formula  space group  theory  result
BeCdSi₂P₄  I4̄  DFT (r2SCAN)  least Grüneisen parameter of a zone-centre line above 50 cm⁻¹ -0.56; highest zone-centre line's Grüneisen parameter 1.41; highest zone-centre line's slope with pressure 8.09 cm⁻¹ per GPa; highest vibration at Γ, without the longitudinal shift 519 cm⁻¹; highest Raman-active line's slope with pressure 8.09 cm⁻¹ per GPa; bulk modulus under hydrostatic pressure 91 GPa
La2CdGe3  Pnma  DFT (r2SCAN)  least Grüneisen parameter of a zone-centre line above 50 cm⁻¹ 0.94; highest zone-centre line's Grüneisen parameter 1.26; highest zone-centre line's slope with pressure 4.37 cm⁻¹ per GPa; highest vibration at Γ, without the longitudinal shift 234 cm⁻¹; highest Raman-active line's slope with pressure 4.39 cm⁻¹ per GPa; bulk modulus under hydrostatic pressure 67 GPa
praseodymium oxysulphide  P3̄m1  DFT (r2SCAN)  least Grüneisen parameter of a zone-centre line above 50 cm⁻¹ 0.76; highest zone-centre line's Grüneisen parameter 0.76; highest zone-centre line's slope with pressure 2.85 cm⁻¹ per GPa; highest vibration at Γ, without the longitudinal shift 420 cm⁻¹; slope with pressure of the highest Raman-active line 3.11 cm⁻¹ per GPa; bulk modulus under hydrostatic pressure 112 GPa
Pr3Ni4Ge4  Immm  DFT (r2SCAN)  least Grüneisen parameter of a zone-centre line above 50 cm⁻¹ 1.38; highest zone-centre line's Grüneisen parameter 1.75; highest zone-centre line's slope with pressure 4.38 cm⁻¹ per GPa; highest vibration at Γ, without the longitudinal shift 269 cm⁻¹; highest Raman-active line's slope with pressure 4.20 cm⁻¹ per GPa; bulk modulus under hydrostatic pressure 108 GPa